orthorhombic ordered Sn0.25Si0.5Ge0.25 (Imm2) / PET-OMat-S (machine-learned potential) / highest zone-centre vibration of the computed cell 426.4 cm⁻¹ / energy of mixing from SnSi3 and SnGe3 in the Imm2 structure 17.70 meV/atom